First-principles data

crystal, space group, case, method, result
Ti₂Pr₂O₅S₂, I4/mmm, -, DFT-PBEsol, lattice parameter a 3.814 angstrom; unit-cell parameter c 22.89 angstrom; ρ 5.203 g/cm3; mean nearest-neighbour distance 2.166 angstrom
Si₅CGe₄, I-4m2, -, GFN1-xTB (tight binding), min. optical phonon freq. at Γ (imag. as negative) 68.85 cm^-1
Al₃Ga₃P₂Sb₄, P3m1, +0.75% uniaxial strain parallel to [11-20], DFT (LDA), average volume per atom 25.4 Å³ per atom
Sc₂AgAsSe₂, I-4m2, +1% uniaxial strain parallel to [100], vdW-DF3-opt2, average volume per atom 27.5 Å³ per atom